[transition-state theory on rev-vdW-DF2//r2SCAN+rVV10] (101)-oriented alpha-cristobalite SiO2 with a silanol number of 4.9 OH/nm2 (all single silanols), reaction O-AlMe(OiPr)* + NH2 → O-Al(OiPr)(CH2)* + NH3 (hydrogen abstraction by a radical; following O-H* + AlMe2(OiPr) → O-AlMe(OiPr)* + CH4; the grafted Al is bonded to one O and one OH of the surface), 1.63 nm² supercell (remark: not checked against measurements; a higher saddle may lie on the way; a lower path may exist; depends by tenths of an eV on whether the radical is hydrogen-bonded; depends on whether the radical takes a hydrogen bond): log10 of the rate constant (s⁻¹) for reaction from the adsorbed state at 100 °C = 5.4, log10 of the rate constant (s⁻¹) for reaction from the adsorbed state at 200 °C = 7.2